DFT results

* PbAl2ZrO6 (R32, rhombohedral): PBEsol ΔHf -2.64 eV per atom
* ScTlS2 (R-3m): PBEsol ΔHf -1.42 eV per atom
* Hf2ZrSiC4 (P3m1, trigonal), P3m1 ordering, 10% unlike pairs: HSE06 ΔHf -0.24 eV per atom
* Cs2HfO3 (P21/c, monoclinic): PBEsol ΔHf -2.43 eV per atom
* CrMnPt4Al2 (P4/mmm, tetragonal): r²SCAN (remark: not the ground state) ΔHf -0.81 eV per atom
* HfMoSe3Te (Pm): r2SCAN+rVV10 ΔHf -0.86 eV per atom
* ZrTa2Fe3 (P4/mmm, tetragonal), ferromagnetic: WC (remark: doubtful: it includes the strain energy of another functional's geometry) ΔHf -0.20 eV per atom
* AuAlSiSe4 (I-4, tetragonal): r²SCAN ΔHf -0.55 eV per atom